Simulation summary

Compound & Symmetry & Theory & Shear modulus [GPa] & Young's modulus [GPa] \\
\hline
orthorhombic MnMgN$_2$ & Pnma, #62 & DFT-r2SCAN & 70 & 183 \\
FeRhO3 & R3m & r2SCAN+U & 85 & 226 \\
orthorhombic CoYGe & Pnma, #62 & DFT-r2SCAN & 66 & 161 \\
cubic LaCa$_3$As$_3$ & P2$_1$3, #198 & DFT-r2SCAN & 31 & 77 \\